DFT results

DFT (PBEsol) predicts that the Al_P[0] defect (site 2 of 4) in ordered AlP0.5As0.5 (R3m) (48-atom cell) (remark: doubtful: the moment doesn't fit the electron count, so bands are partly filled on this k-mesh) has a net spin moment of the cell of 1.75 μB and a largest spin moment on one atom of 0.141 μB.
DFT (PBEsol) gives IrLa4Lu2Te2 (Amm2) a transverse speed of sound in a polycrystal of 1.722 km/s and an elastic Debye temperature of 189.5 K.
DFT (PBEsol) predicts that the (10-10) D019 Fe3Ga surface (4.4 Å film) has a density of states within about 0.2 eV of the Fermi level of 0.908 states/eV per atom, a spin polarisation near the Fermi level of -19.55 % and a largest spin moment on one atom of 2.381 μB.
MS0 predicts that the Ba_Y defect in Al6GaN8Y (P-42m) (1 in 4) (remark: doubtful: it includes the strain energy of another functional's geometry) has a substitution energy of 5.75 eV.
BEEF-vdW predicts that the Sr_Y defect (15-fold site) in Sn3Y5 (P6_3/mcm) (1 in 20) has a density of states within about 0.4 eV of the Fermi level of 0.709 states/eV per atom.
DFT (PBEsol) gives the (110) surface of PtHg (P4/mmm) (12.6 Å film) a surface energy of 1.11 J/m².
DFT-LDA predicts that an isolated sheet of ordered Hf0.8Zr0.2Se1.6Te0.4 (Cm) (1 layer) has a work function of 5.25 eV.
DFT (PBEsol) predicts that the N_i[0] defect in NTi4 (Cmmm) (30-atom cell) has a density of states within about 0.4 eV of the Fermi level of 0.844 states/eV per atom.